Computed values

Mg2Ti4CN (P-3m1, No. 164), phosphorus at the carbon position, 1 in 4
functional: DFT (PBEsol)
substitution energy: 0.60 eV

ScBiS2, (010) slab, about 7 Å thick ({11-20} on the underlying hexagonal axes)
functional: DFT (PBEsol)
remark: doubtful
density of states within about 0.2 eV of the Fermi level: 0.119 states/eV per atom

(0001)-oriented VRu3 surface (P63/mmc, No. 194), 4.2 Å film
functional: DFT (PBEsol)
work function: 4.84 eV

Ga2AlAsTe2S (Cm, No. 8)
functional: MGGAC
remark: doubtful
electron effective mass: 0.32 m_e

gamma-SrRh2As2, antimony at the arsenic position, 1 in 10
functional: DFT (r2SCAN)
substitution energy: 0.52 eV

(110)-oriented Sr4Ca3 surface (I4/mmm, No. 139), 9.7 Å film
functional: hybrid DFT (HSE06)
density of states within about 0.2 eV of the Fermi level: 1.246 states/eV per atom

BaMgAg (Pnma, No. 62)
functional: DFT (r2SCAN)
lattice constant a: 8.125 Å
lattice constant b: 4.901 Å
lattice constant c: 9.279 Å

(10-10)-oriented Zr3C2N surface (P-3m1, No. 164), 11.4 Å film
functional: r2SCAN+SOC
density of states within about 0.2 eV of the Fermi level: 0.389 states/eV per atom

(11-20)-oriented La2Ni3Ge surface (P-6m2, No. 187), 4.1 Å film
functional: r2SCAN+rVV10
density of states within about 0.2 eV of the Fermi level: 0.809 states/eV per atom

VMo2 (C2/m), (001) surface, 8.7 Å film
functional: DFT (LDA)
remark: doubtful: it includes the strain energy of another functional's geometry
surface energy: 3.27 J/m2

SrClBr (P4/nmm, No. 129)
functional: hybrid DFT (HSE06)
calculated widest gap near the Fermi level: 5.420 eV
calculated gap between filled and empty levels: 5.420 eV

AgAlGeS4 (I-4, No. 82), neutral germanium vacancy, 35-atom cell
functional: hybrid DFT (HSE06)
calculated widest gap near the Fermi level: 3.075 eV
calculated gap between filled and empty levels: 3.075 eV